Computed values

Sc3TlB (Pm-3m) by r2SCAN -> magnetic moment 0.00 μB/atom
Mg₃CrS₄ (Pm3̄m, #221) by r2SCAN -> magnetic moment 0.50 μB/atom
YAl₂Si₂ (P3̄m1, #164) by PBE -> magnetic moment 0.00 μB/atom
ordered AgIn₀.₅Al₀.₅Se₂ (P222₁, #17) by r2SCAN+rVV10 -> magnetic moment 0.00 μB/atom
KNa₂BiF₆ (Pc, #7) by r2SCAN+rVV10 -> magnetic moment 0.00 μB/atom
Sb2O3 (P21/m) by r2SCAN+rVV10 -> magnetic moment 0.00 μB/atom
LiFeS₂ (R3m, #160) by r2SCAN -> magnetic moment 0.00 μB/atom
CuMo₆S₈ Chevrel phase by r2SCAN -> magnetic moment 0.00 μB/atom
Ca₂YbRuO₆ (P2₁/c, #14) by r2SCAN -> magnetic moment 0.00 μB/atom
Ba2TbSbO6 (Fm-3m) by r2SCAN (remark: 4f moments left out) -> magnetic moment 0.00 μB/atom
LuMgBC2 (I-4m2) by r2SCAN -> magnetic moment 0.00 μB/atom
LiClO₄ (P2₁/m, #11) by r2SCAN+rVV10 -> magnetic moment 0.00 μB/atom